First-principles data

We ran r2SCAN+rVV10 on a freestanding sheet of hexagonal MnS2 (P6_3mc) (N = 2 layers) and found that its largest local spin magnetic moment μ_spin is 3.159 Bohr magnetons.
We ran r2SCAN meta-GGA on substitutional W on the Si site (W(Si)) in orthorhombic Cu2ZnSiS4 (Pmn2_1) (1-in-4 replacement) (remark: doubtful: two programs disagree under PBEsol) and found that its largest local spin magnetic moment μ_spin is 1.084 Bohr magnetons.
We ran DFT-LDA on a (11-20) slab of rhombohedral Np2NSb (R-3m) (slab thickness = 10.0 Å) (remark: doubtful: the result may have an error that comes from the set-up or the analysis) and found that its largest local spin magnetic moment μ_spin is 3.006 Bohr magnetons.
We ran r2SCAN meta-GGA on a freestanding sheet of triclinic AuCoF6 (P-1) (1 layer thick) and found that its largest local spin magnetic moment μ_spin is 3.008 Bohr magnetons.
When a (11-20) slab of rhombohedral LiDySe2 (R-3m) (slab thickness = 4.0 Å) is calculated with EV93, the largest local spin magnetic moment μ_spin is 4.759 Bohr magnetons.
We ran r2SCAN meta-GGA on monoclinic Tl2ReCl2Br4 (C2/m) (remark: not the ground state) and found that its largest local spin magnetic moment μ_spin is 2.037 Bohr magnetons.
When a (010) slab of monoclinic Ca2CoTeO6 (P2_1/c) (slab thickness = 8.4 Å) is calculated with r2SCAN meta-GGA, the largest local spin magnetic moment μ_spin is 2.750 Bohr magnetons.
When a (110) slab of cubic Cs2RbFeF6 (Fm-3m) (slab thickness = 9.7 Å) is calculated with HSE06 hybrid DFT, the largest local spin magnetic moment μ_spin is 4.271 Bohr magnetons.
We ran r2SCAN meta-GGA on a (001) slab of monoclinic Ca2FeN2 (C2/m) (slab thickness = 16.9 Å) (remark: not the ground state) and found that its largest local spin magnetic moment μ_spin is 2.106 Bohr magnetons.
We ran r2SCAN+D3(BJ) on substitutional vanadium on the Hf site in trigonal HfZr2SnSe8 (P-3m1) (1-in-4 replacement) and found that its largest local spin magnetic moment μ_spin is 1.611 Bohr magnetons.
We ran HSE06 hybrid DFT on a (110) slab of monoclinic CrRh2Te4 (C2/m) (slab thickness = 3.8 Å) and found that its largest local spin magnetic moment μ_spin is 3.636 Bohr magnetons.
When monoclinic CsCo3O6 (C2/m) is calculated with HSE06 hybrid DFT, the largest local spin magnetic moment μ_spin is 0.613 Bohr magnetons.
When a neutral missing Br atom (v(Br)) in tetragonal Rb2CdCl2Br2 (I4/mmm) (supercell of 35 atoms) is calculated with DD-r2SCANH, the largest local spin magnetic moment μ_spin is 0.171 Bohr magnetons.
When tetragonal K3CrO8 (I-42m) is calculated with PBEsol+SOC, the largest local spin magnetic moment μ_spin is 1.097 Bohr magnetons and the largest single-atom μ_orb (magnitude) is 0.029 Bohr magnetons.
We ran DFT (PBEsol) on rhombohedral RbNdS2 (R-3m) and found that its largest local spin magnetic moment μ_spin is 2.911 Bohr magnetons.
We ran r2SCAN meta-GGA on MoO2 (Fm-3m) and found that its largest local spin magnetic moment μ_spin is 1.458 Bohr magnetons.
We ran HSE06 hybrid DFT on UScS3 (Cmcm) and found that its largest local spin magnetic moment μ_spin is 2.359 Bohr magnetons.
We ran r2SCAN+rVV10 on tetragonal Rb2NaMnF6 (I4/mmm) and found that its largest local spin magnetic moment μ_spin is 3.431 Bohr magnetons.
We ran DFT (PBEsol) on a (111) slab of cubic Rb2ReI6 (Fm-3m) (slab thickness = 13.0 Å) (remark: not the ground state) and found that its largest local spin magnetic moment μ_spin is 2.118 Bohr magnetons.
We ran r2SCAN+D3(BJ) on K2Cu3Se4O12 (P-1) and found that its largest local spin magnetic moment μ_spin is 0.709 Bohr magnetons.
When a film with its surfaces parallel to the (001) planes of NiGaO3 (approximately 9 Å in thickness, {0001}-oriented with respect to the parent hexagonal axes) is calculated with HSE06 hybrid DFT, the largest local spin magnetic moment μ_spin is 1.712 Bohr magnetons.
When a neutral Ge vacancy in ScGeNbO6 (P42nm) (36-atom cell) is calculated with r2SCAN meta-GGA, the largest local spin magnetic moment μ_spin is 0.775 Bohr magnetons.
We ran DFT (PBEsol) on monoclinic Ba2CuSi2O7 and found that its largest local spin magnetic moment μ_spin is 0.601 Bohr magnetons.
We ran PBEsol+SOC on tetragonal Mn2RhAuSb2 (P-4m2) and found that its largest local spin magnetic moment μ_spin is 3.809 Bohr magnetons and its largest single-atom μ_orb (magnitude) is 0.030 Bohr magnetons.
When rhombohedral MnHfF6 (R-3) is calculated with PBEsol+U, the largest local spin magnetic moment μ_spin is 4.695 Bohr magnetons.
When a (111) slab of cubic Cs2MnBr6 (Fm-3m) (slab thickness = 12.2 Å) is calculated with DFT (PBEsol), the largest local spin magnetic moment μ_spin is 2.954 Bohr magnetons.
We ran r2SCAN+rVV10 on rhombohedral MnNiF6 (R-3) and found that its largest local spin magnetic moment μ_spin is 2.651 Bohr magnetons.
We ran DFT (PBEsol) on Li3IrO4 (P-1) and found that its largest local spin magnetic moment μ_spin is 0.800 Bohr magnetons.
We ran HSEsol on Fe3O4 (Amm2) and found that its largest local spin magnetic moment μ_spin is 3.963 Bohr magnetons. Experiment gives Fe3O4 (Fd-3m) an ordered moment of 3.7 μB (powder, for Fe, 298 K, B (octahedral) site, room temperature uncertain).
We ran HSE06 hybrid DFT on substitutional Nb on the Si site (Nb(Si)) in C-type Lu2Si2O7 (1-in-6 replacement) (remark: doubtful: two programs disagree under PBEsol) and found that its largest local spin magnetic moment μ_spin is 0.474 Bohr magnetons.
We ran DFT (PBEsol) on a (11-20) slab of rhombohedral NdAlH6 (R-3m) (slab thickness = 6.3 Å) and found that its largest local spin magnetic moment μ_spin is 2.882 Bohr magnetons.
When cubic Cs2CdNiF6 (Fm-3m) is calculated with AM05+U (remark: not the ground state), the largest local spin magnetic moment μ_spin is 1.848 Bohr magnetons.